Calculated properties

a free-standing (001) film of 6 cation layers cut from polar orthorhombic (Pca21) ZrO2, polar axis c, with 1 × (O²⁻ added on the positive face and O²⁻ taken off on the negative face) per 27 Å² cell, faces named by its polarization as cut by r2SCAN+rVV10 (remark: not checked against measurements; the film left that phase as it relaxed, and what it became depends on the search) => mean cation–O bond length for 2-coordinate O on the negatively polarized surface 2.04 Å, mean atoms-in-molecules (AIM) charge per O atom bonded to 2 cations at the negative (P−) polar face -1.28 e, mean cation–O bond length for 3-coordinate O on the negatively polarized surface 2.06 Å, mean atoms-in-molecules (AIM) charge per O atom bonded to 3 cations at the negative (P−) polar face -1.29 e, mean cation–O bond length for 4-coordinate O on the negatively polarized surface 2.25 Å, mean atoms-in-molecules (AIM) charge per O atom bonded to 4 cations at the negative (P−) polar face -1.38 e
two-layer vdW heterostructure stacked AbA BcB with MoSe$_{2}$ beneath MoSSe (S-Mo-Se from the bottom), sites lettered from the bottom, anions in capitals, strained to a common lattice by HSE06 on r2SCAN+rVV10 geometries (remark: not checked against measurements) => vacuum-aligned VBM at Γ (upper-side vacuum) -5.003 eV, proportion of the valence-band-edge state localised in layer 1 from the bottom 56 %, proportion of the valence-band-edge state localised in layer 2 from the bottom 44 %, K-point conduction-band minimum (CBM) measured from the upper-surface vacuum level -3.810 eV, wavefunction weight on layer 1 from the bottom at the conduction band edge E$_{c}$ 0.00 %, wavefunction weight on layer 2 from the bottom at the conduction band edge E$_{c}$ 100 %
amorphous-phase InGaZnO$_{4}$, In atom (bonded to 4 O; to 5 O without the defect; 3.09 Å from the defect) at an O vacancy holding one H (charge -1; as H on metal; the missing O was bonded to 1 In, 1 Ga and 2 Zn; nearest metals Ga at 1.7 Å, Zn at 2.0 Å, Zn at 2.4 Å, In at 3.1 Å and Ga at 3.2 Å) by LAK on r2SCAN geometries (remark: such values missed their lab check, which had only other elements; a learned potential made the glass; it may ionize in a larger cell; metals trap two of the electrons, and in HSE06 such forms are almost never as stable as charge +1) => nuclear quadrupole interaction constant C_Q(¹¹⁵In) -198 MHz
cubic diamond (C), $\mathrm{H_{i}}$-$\mathrm{As_{C}}$ pair, charge 0, atom: C with 4 C at 1.52 to 1.56 Å, 2.7 Å from the defect by PBEsol ΔSCF on r2SCAN geometries (remark: such values missed their lab check) => C 1s BE shift vs. pristine crystal 0.16 eV
coherently strained Mo on Rh(100) by rev-vdW-DF2 (remark: the same calculation in r2SCAN+rVV10 missed its lab check on wetting) => ΔE per atom for adding monolayer 1 from unstrained bulk metal (< 0 for wetting) 0.24 eV, ΔE per atom for adding monolayer 2 from unstrained bulk metal 0.02 eV, change in surface free energy from the first ML at 0 K, with the metal chemical potential set to the bulk metal 0.54 J m-2, per-atom atomization energy of the first adsorbed monolayer, to free atoms and the bare substrate 6.52 eV, energy per atom for the first ML to go subsurface, under the outermost substrate layer -0.94 eV
gas-phase reaction Ir(acac)(chd) + H2 → IrH(chd) + Hacac, acac: acetylacetonato, chd: 1,3-cyclohexadiene by CCSD(T)//ωB97M-V (remark: not checked against measurements; the saddle lies below the separated products; oxidative addition wasn't searched) => ΔH‡ (298 K), one step, relative to separated reactants 118.6 kJ/mol
V$_{2}$IrB$_{2}$ in Pnnm, #58, r2SCAN structure, axes c < a < b by DFT (PBEsol) => ballistic conductance per unit area across the (001) plane 0.686 ×10¹⁵ S/m², ballistic conductance per unit area across the (100) plane 0.433 ×10¹⁵ S/m², ballistic conductance per unit area across the (010) plane 0.543 ×10¹⁵ S/m², ballistic conductance per unit area across the (110) plane 0.467 ×10¹⁵ S/m², ballistic conductance per unit area across the (101) plane 0.652 ×10¹⁵ S/m², ballistic conductance per unit area across the (011) plane 0.677 ×10¹⁵ S/m²
amorphous HfO$_{2}$ with 6.7 OH/nm², reaction [C4H9S]* + Hf(NEtMe)4 → NEtMe* + [C4H9S]Hf(NEtMe)3 (Hf(NEtMe)4 = tetrakis(ethylmethylamido)hafnium) at a full inhibitor layer of butanethiol (bound by BuSH + OH* → C4H9S* + H2O; 3.3 per nm²), 1.19 nm² cell, gas at 10 Pa by transition-state theory on optB88-vdW//r2SCAN+rVV10 (remark: not checked against measurements; from a constrained structure, not a true saddle; one patch of a glass that a learned potential made; with estimated vibrations) => log10 of the surface reaction rate constant relative to the adsorbed state, k in s⁻¹, T = 250 °C -1.1
fluorine–tantalum neutral-atom pair in isolation, lowest electronic state found, the interaction energy over the bare nuclei's repulsion by scalar-relativistic r2SCAN (remark: not checked against measurements; lacks spin-orbit coupling, which matters here) => screening function at an interatomic distance of 1.4 Å -2.42e-05, screening function at an interatomic distance of 1.5 Å -0.000550
CH$_{2}$CH_ads → C$_{2}$H$_{2}$_ads + H_ads on silicon-terminated Mo$_{5}$Si$_{3}$(110) by rev-vdW-DF2 (remark: the barrier may be too low, as DFT didn't follow the whole path) => breaking C-H bond distance at the TS 1.61 Å, ν‡ (magnitude of the imaginary frequency, fixed slab) 845 cm^-1, q$_{Bader}$(ads) at the TS -1.29 e, ZPE correction to the forward barrier -0.15 eV
amorphous gallium zinc oxide with an atomic Ga:Zn ratio of 1:2, O atom (bonded to 2 Ga and 1 Zn; 2.66 Å from the defect) at interstitial H (charge +1; as a hydroxyl; nearest metals Ga at 2.4 Å, Zn at 2.4 Å, Zn at 2.4 Å, Zn at 2.7 Å and Zn at 2.9 Å) by r2SCAN meta-GGA (remark: such values missed their lab check; a learned potential made the glass; includes a lasting rearrangement of the glass) => C_Q(¹⁷O) 5.88 MHz, η (EFG) 0.74
palladium–xenon neutral-atom pair in isolation, lowest electronic state found, positive if the Xe end is positive by scalar-relativistic r2SCAN => μ at 2.4 Å separation -0.04 D
Ge-I, point defect $\mathrm{Os_{Ge}}$, net spin 0 μB at charge 0 and 1 μB at charge -1 by DD-r2SCAN (remark: one charge would lose its carrier to a band; from an extrapolated curve; such values missed their lab check) => Franck–Condon relaxation energy in charge state -1 after a vertical transition from charge state 0 0.06 eV, S$_{HR}$ in charge state -1, from the geometry of charge state 0 6.3
amorphous SiO2 with 4.1 OH per nm², F atom (bonded to Si) of intact adsorbed SiF2, coverage 0.69 per nm² by r2SCAN ΔSCF on r2SCAN+rVV10 geometries (remark: its lab check passed, but had no case like this; one small patch, and a learned potential made the glass; the surface is metastable, as it has a lower form; at best metastable, as a reacted form is lower) => F 1s binding energy (referenced to the vacuum level of the adsorbate-free surface, calibrated to one measured line) 691.24 eV
Cu(acac)2 adsorbed on Al-terminated θ-CuAl2(001) precovered with 2.7 CH3CH(CH2)CH3 per nm², 1.83 nm² cell, acac: acetylacetonate by rev-vdW-DF2 (remark: this method missed its lab check on clean surfaces; the surface itself rearranges; it may split as it lands; the search may have missed a lower arrangement of the layer) => adsorption energy ΔE$_{ads}$ (exothermic negative) -3.98 eV
gaseous BMe2(CH2tBu), name: dimethyl(neopentyl)borane by ωB97M-V without VV10//ωB97X-D3(BJ) => total dipole moment 0.13 D
Ta in Im-3m, #229, free-standing [100] nanowire (d = 1.06 nm), 16 atoms per repeat, 300 K, current along the wire by r2SCAN meta-GGA (remark: not checked against measurements; magnetic here, unlike the bulk, perhaps spuriously; another spin state competes) => Sharvin conductance 12.1 G₀, area-normalized ballistic conductance 1.07 ×10¹⁵ S/m², ballistic conductance per area normalized to the bulk value 0.605, (σ/τ)/(σ/τ)_bulk at equal constant τ 0.549, majority-spin fraction of the ballistic conductance 67 %
β-Si3N4 in P63/m, vacancy of N, on the N site with 3 Si neighbours at a mean 1.73 Å, net spin 0 μB at charge +1 and 1 μB at charge 0 by r2SCAN meta-GGA (remark: such values missed their lab check) => Franck–Condon relaxation energy in charge state +1 after a vertical transition from charge state 0 0.98 eV, S$_{HR}$ in charge state +1, from the geometry of charge state 0 24, energy of the effective phonon mode at charge +1, 1D configuration coordinate for the +1/0 transition 34 meV, Franck–Condon relaxation energy in charge state 0 after a vertical transition from charge state +1 1.09 eV, S$_{HR}$ in charge state 0, from the geometry of charge state +1 23, energy of the effective phonon mode at charge 0, 1D configuration coordinate for the +1/0 transition 41 meV
gaseous ReO3Br, name: bromotrioxorhenium by ωB97X-D3(BJ) => Re–O distance (center to ligand) 1.686 Å, Re–Br distance 2.372 Å, θ_Br-Re-O 109 degrees, θ(O–Re–O) 110 degrees
wurtzite-structure Al$_{0.75}$Sc$_{0.25}$N with 16.7% of its cation sites occupied by Y, (0001) film at 0% biaxial strain, one quasi-random Al28Sc12Y8N48 cell by r2SCAN+rVV10 => average Born effective charge of Al perpendicular to the c axis 2.65 e, average Born effective charge of Al along the c axis 2.73 e, average Born effective charge of Y perpendicular to the c axis 3.23 e, average Born effective charge of Y along the c axis 3.39 e, average Born effective charge of Sc perpendicular to the c axis 3.01 e, average Born effective charge of Sc along the c axis 3.31 e
amorphous In-Ga-Zn oxide (In:Ga:Zn = 2:1:2), O atom (bonded to 2 In and 2 Zn at 1.96 to 2.16 Å), defect-free, quenched sample 3 by HSE06 on r2SCAN geometries (remark: such values missed their lab check; a learned potential made the glass; the sign means little, as η is near 1) => C_Q(¹⁷O) -2.87 MHz
amorphous Ga2O3, Ga atom (bonded to 4 O; 3.04 Å from the defect) at an O vacancy holding one H (charge +1; as H on metal; the missing O was bonded to 3 Ga; nearest metals Ga at 1.8 Å, Ga at 2.0 Å, Ga at 2.9 Å, Ga at 3.0 Å and Ga at 3.4 Å) by r2SCAN meta-GGA (remark: not checked against measurements; a learned potential made the glass; without the cell's charged background, about 0.2 eV higher per unit of positive charge; with the core hole its sign may differ) => initial-state gallium 1s core-electron binding energy minus its mean value in the film without defects 0.28 eV, initial-state Ga 1s core-level binding energy shift relative to the same atom in the defect-free structure 0.24 eV
the gas-phase reaction Ni(EtCp)2 + HF → Ni(EtCp)F + EtCpH by PBE0-D3(BJ) => magnitude of the imaginary frequency at the transition state 788 cm^-1, transition-state F-H bond length (bond being broken) 1.255 Å, transition-state Ni-C bond length (bond being broken) 3.077 Å, d(C-H) of the forming bond in the transition state 1.303 Å, d(Ni-F) of the forming bond in the transition state 1.969 Å
CCHCHCCHC(ads) on Ru(0001) by optB88-vdW//rev-vdW-DF2 (remark: the same calculation in rev-vdW-DF2 missed its lab check) => formation energy ΔE$_{f}$ with respect to gaseous CH$_{4}$ and H$_{2}$ 5.50 eV
amorphous In-Ga-Zn oxide (In:Ga:Zn = 3:1:1), O atom (bonded to 3 In and 1 Ga at 1.87 to 2.30 Å), defect-free, quenched sample 3 by r2SCAN meta-GGA (remark: such values missed their lab check; a learned potential made the glass) => C_Q(¹⁷O) 2.70 MHz, η (EFG) 0.05
CoSi$_{2}$ in Fm-3m, #225, Mo impurity, rich limits set by the pure elements or spontaneous vacancies, ignoring other compounds by RPBE on r2SCAN geometries (remark: not checked against measurements) => activation energy for interstitial diffusion at equilibrium under Co-rich conditions, referenced to the most stable site 2.93 eV, activation energy for interstitial diffusion at equilibrium under Si-rich conditions, referenced to the most stable site 2.69 eV
gas-phase reaction ZrCl4 + HF → ZrFCl3 + HCl by PBE0-D3(BJ) => magnitude of the imaginary frequency at the transition state 467 cm^-1, transition-state F-H bond length (bond being broken) 1.205 Å, transition-state Zr-Cl bond length (bond being broken) 2.661 Å, d(Cl-H) of the forming bond in the transition state 1.496 Å, d(Zr-F) of the forming bond in the transition state 2.089 Å
unimolecular decomposition SnCl(OH)$_{3}$⁻ → Cl⁻ + Sn(OH)$_{3}$ in vacuum by ωB97M-V//ωB97X-D3(BJ) (remark: not checked against measurements) => fragmentation energy at 0 K 1.76 eV
gaseous Ru(tmm)(CO)3, 10 Pa in 100 Pa of N2, tmm: trimethylenemethane by unimolecular rate theory on ωB97M-V//PBE0-D3(BJ) (remark: this method missed its lab check on main-group rates) => upper bound on the total one-step unimolecular decomposition rate constant, as log10(k/s⁻¹), at 100 °C -6.2, upper bound on the total one-step unimolecular decomposition rate constant, as log10(k/s⁻¹), at 200 °C -0.9, upper bound on the total one-step unimolecular decomposition rate constant, as log10(k/s⁻¹), at 300 °C 2.4, upper bound on the total one-step unimolecular decomposition rate constant, as log10(k/s⁻¹), at 400 °C 4.6, temperature at which the upper bound on the total single-step unimolecular decomposition rate constant reaches 0.01 s⁻¹ 175 °C
wurtzite-structure Al$_{0.67}$Sc$_{0.33}$N with 8.33% of its cation sites occupied by B, stress-free, one quasi-random Al28Sc16B4N48 cell by r2SCAN+rVV10 => N effective coordination number 3.1, d$_{mean}$(N), bond length 1.843 Å
Ge-doped monoclinic Hf$_{0.5}$Zr$_{0.5}$O$_{2}$ (P21/c) with 3.12% of cation sites doped and uncompensated O vacancies on 3.12% of O sites, stress-free, one quasi-random Zr16Hf15GeO62 cell by HSE06 on r2SCAN+rVV10 geometries (remark: not checked against measurements) => highest occupied electronic level measured from that of the polar Pca2_1 structure, with energies lined up at the anions -0.32 eV, conduction band edge relative to that of the polar Pca21 phase, with levels aligned at the anions -0.33 eV
bare W(110) slab, triisobutylaluminium adsorbed, 1.48 nm² cell, gas at 10 Pa by transition-state theory on rev-vdW-DF2//r2SCAN+rVV10 (remark: this method missed its lab check on desorption) => log10 of the equilibrium site occupancy (fraction of sites) by the intact molecule at 250 °C, neglecting reactions 0.0